Q: What does HSE06 hybrid DFT give for Y6FeO12 (R-3)?
A: The magnetic moment per atom is 0.21 μ_B/atom.

Q: What does MACE-MPA-0 (machine-learned potential) give for Al4NAs2Sb (R3m) (remark: without LO-TO splitting)?
A: The highest Γ-point phonon frequency is 674 cm⁻¹.

Q: What does HSE06 hybrid DFT give for Co4Au5In (P4/mmm) (remark: doubtful: it relaxed to a cell whose proportions differ from the given one's by over 8%)?
A: The theoretical E_gap is 0.00 eV.

Q: What does r²SCAN+D3(BJ)-ATM give for Sr4ZnCdSi4O2S12 (P-4) (+1% uniaxial strain along [100])?
A: The cell volume per atom is 22.7 Å³ per atom.

Task: estimate the r2SCAN meta-GGA result for Y3Co7Pt2 (R-3m).
Answer: E_f -0.32 eV/atom

Task: estimate the HSE06 hybrid DFT result for Hf3SnC4 (Pm).
Answer: theoretical E_gap 0.00 eV

Q: What does TASK give for NaAg2AlCl6 (R3)?
A: The theoretical E_gap is 4.76 eV.

Task: estimate the rVV10 result for C10H10O4Te2 (P-1).
Answer: bulk modulus K 18 GPa

Task: estimate the DFT (PBEsol) result for CaCu2SiSe3Te (Cm) (Cm order with 44% unlike pairs).
Answer: hole effective mass mh* harmonically averaged over directions 0.500 m_e and total energy with respect to the Cm configuration with 54% unlike-atom pairs 14.14 meV atom⁻¹

Task: estimate the LDA+SOC result for Zr6GaP2 (P-62m) (+3% biaxial strain in the (0001) plane, other dimensions held).
Answer: theoretical E_gap 0.00 eV

Task: estimate the DFT (PBEsol) result for monoclinic CaGe2O5 (at 12 GPa).
Answer: lowest photon energy hν with α ≥ 10 μm⁻¹ 4.860 eV, optical reflectance for 589 nm light 11.54 %, RI at 589 nm 2.029, optical constant k at λ = 589 nm 0.000, RI at 193 nm 2.369 and optical constant k at λ = 193 nm 0.468

Q: What does HSE12s+SOC give for IrNiCu2 (C2/m) (-2% biaxial strain in the (100) plane)?
A: The theoretical E_gap is 0.00 eV.